## In2Hf (space group Cmmm)
r2SCAN results
calculated bandgap: 0.00 eV

## AuLaSb (space group P6_3/mmc)
LC-ωPBE results
remark: doubtful
calculated maximum gap around the Fermi energy: 2.718 eV
calculated highest occupied to lowest unoccupied eigenvalue gap: 2.718 eV

## In5PAsSb3(010) slab (space group Imm2), film thickness 4.5 Å
r2SCAN results
average nearest-neighbour interatomic distance: 2.655 angstrom
height difference between the highest and lowest nuclei in the film: 3.359 angstrom
shortest interatomic distance d_min: 2.482 angstrom

## NiTiSi(10-10) slab (space group P-62m), film thickness 5.2 Å
HSE06 results
remark: doubtful: it includes the strain energy of another functional's geometry
E_surf: 2.85 J m-2

## SnMnAgSe4 (space group Imma), neutral Se vacancy (next to 1 Ag, 1 Mn and 2 Sn), 28-site supercell
r2SCAN results
density of states within about 0.4 eV of the Fermi energy: 0.316 states/eV per atom
spin polarization P close to the Fermi level: 42.23 %
total spin moment per cell: 13.94 Bohr magnetons
maximum spin magnetic moment on a single atom: 3.979 Bohr magnetons

## LiNbO3-type SnZnO3, Mn-on-Sn substitution, 1 out of 8
r2SCAN results
cell length a: 5.237 angstrom
lattice constant c: 13.93 angstrom
⟨d⟩ from the doped site to its 6 NNs: 1.944 angstrom
relative change in mean atomic volume: -1.922 %

## HgAg2GeSe3Te (space group Cm), Cd-on-Ag substitution, 1 out of 8
PBEsol+D3(BJ) results
calculated highest occupied to lowest unoccupied eigenvalue gap: 0.000 eV

## Ag5La (space group P6/mmm), Mg-on-Ag substitution (6-fold site), 1 out of 30
r2SCAN results
remark: doubtful
substitution energy: -0.06 eV

## LaRhSn2 (space group Cmcm), (001) surface, 9.2 Å film
HSE06 results
remark: doubtful: it includes the strain energy of another functional's geometry
E_surf: 1.04 J m-2

## Pt7Au2 (space group P-31m), (0001) surface, 13.7 Å film
vdW-DF-C09 results
remark: doubtful: it includes the strain energy of another functional's geometry
E_surf: 2.25 J m-2

## Zr3PdCu2Al3 (space group P31m), neutral Cu-on-Al antisite, 27-atom cell, from the pure elements
SevenNet-0 (machine-learned potential) results
energy of formation: 1.07 eV

## Al8PAs3Sb4 (space group Pm)
HSEsol results
calculated maximum gap around the Fermi energy: 1.223 eV
calculated highest occupied to lowest unoccupied eigenvalue gap: 1.223 eV

## Cu8La4Ge2Sb5P (space group I-42m)
PBEsol results
density of states within about 0.4 eV of the Fermi energy: 0.245 states/eV per atom
mixing enthalpy with respect to P-4m2 La2Cu4GeSb3 and P-4m2 La2Cu4GeP3: -1.090 meV/atom

## Cu2Rh5Mn (space group I4/mmm)
LDA results
density of states within about 0.4 eV of the Fermi energy: 1.149 states/eV per atom
spin polarization P close to the Fermi level: 21.81 %
maximum spin magnetic moment on a single atom: 2.522 Bohr magnetons

## Cu6NiCo (space group R3m)
EAM (force field) results
elastic modulus C44: 46.75 GPa
polycrystalline Poisson's ratio ν (Hill average): 0.323
longitudinal wave speed cL in a polycrystal: 4.898 km s⁻¹
polycrystalline transverse sound velocity: 2.505 km s⁻¹
θD from elastic constants: 368.8 K

## Mg4AgGa5 (space group P4/mmm), (101) surface, 11.9 Å film
HSE06 results
calculated bandgap: 0.00 eV

## AlZn2AgSc4(10-10) slab (space group R-3m), film thickness 4.1 Å
r2SCAN results
average nearest-neighbour interatomic distance: 2.761 angstrom
height difference between the highest and lowest nuclei in the film: 2.784 angstrom
shortest interatomic distance d_min: 2.684 angstrom

## In2ZnLaMg(100) slab (space group I-4m2), film thickness 9.0 Å
HSE06 results
calculated bandgap: 0.00 eV

## TiZrSi(001) slab (space group I4/mmm), film thickness 7.3 Å
PBEsol results
work function: 3.29 eV

## Zr5Pb3 (space group P63/mcm), Ti substituting for Zr (8-fold site), 1 in 20
PET-MAD-S 1.6 (machine-learned potential) results
substitution energy: 0.32 eV

## Sn5In2(100) slab (space group Immm), film thickness 5.0 Å
WC results
work function: 3.99 eV

## CoRhNb2(110) slab (space group P4/mmm), film thickness 7.9 Å
PET-OMat-S (machine-learned potential) results
E_surf: 2.18 J m-2

## Zn4Pd4La3 (space group C2/m), Ga-on-Zn substitution, 1 out of 12
r2SCAN results
density of states within about 0.4 eV of the Fermi energy: 0.524 states/eV per atom

## Ga2CuV (space group P4/mmm), neutral Cu vacancy, 32-atom cell, chemical potentials of the pure elements
r2SCAN+SOC results
energy of formation: 0.81 eV